Computed values

With DFT-PBE, we obtain for C54 TiSi2 [Fddd] (-3% uniaxial strain along [001]) a DOS within ~0.2 eV of E$_{F}$ of 0.344 states/eV per atom, an elastic strain energy of 16.91 meV atom⁻¹ and a uniaxial stress (+ tensile, − compressive) of -12.85 GPa.

With DFT-PBEsol, we obtain for ceria (CeO2) [Fm-3m] (remark: doubtful) a CBM effective mass of 3.15 mₑ.

Calculations on a two-dimensional (2D) nanosheet of Cl$_{2}$InSe$_{2}$Y (at the lattice parameters of YInTe$_{2}$Cl$_{2}$) with DFT-PBE yield a theoretical E$_{gap}$ of 2.28 eV.

With PBE+D3(BJ), we obtain for Al4TeSe2S [P3m1] (-1.6% uniaxial strain along [1-100]) (remark: doubtful: the gap is so narrow that the bands may be inverted) a CBM effective mass of 0.46 mₑ.

With DFT (r2SCAN), we obtain for Sr2OCl2 [Cmmm] (on the lattice of Ba2OCl2) (remark: doubtful) a hole effective mass m$_{h}$* harmonically averaged over directions of 2.764 mₑ.

Calculations on GeSi3 [P-4m2] (+2% biaxial strain in the (100) plane) with DFT-PBEsol yield a volume per atom of 21.2 Å3/atom.

Calculations on ordered HgS$_{0.5}$Se$_{0.5}$ [Cm] with DFT-PBEsol (remark: doubtful) yield a formation energy of -0.18 eV atom⁻¹.

With DFT (LDA), we obtain for CaS$_{2}$Se$_{2}$Sn$_{3}$ [P4/mmm] ((001) in-plane biaxial strain of +1%) an elastic strain energy of 2.401 meV atom⁻¹ and an average in-plane stress (tensile positive) of 1.543 GPa.

Calculations on monoclinic ClKO$_{3}$ with DFT (LDA) (remark: doubtful) yield a hole effective mass m$_{h}$* harmonically averaged over directions of 5.165 mₑ.

Calculations on AlAs$_{2}$Ga$_{2}$P [I-4m2] (+0.75% strain applied along the [100] axis) with GFN1-xTB (tight binding) yield a volume per atom of 22.8 Å3/atom.

Calculations on Na6SbBi [P-6m2] (+2% uniaxial strain along [0001], other dimensions held) with DFT (LDA) yield an elastic strain energy of 1.763 meV atom⁻¹ and a uniaxial stress (+ tensile, − compressive) of 0.965 GPa.

With DFT (r2SCAN), we obtain for CGe$_{3}$PbSi$_{3}$ [Pmm2] (remark: doubtful) a DOS within ~0.2 eV of E$_{F}$ of 0.009 states/eV per atom.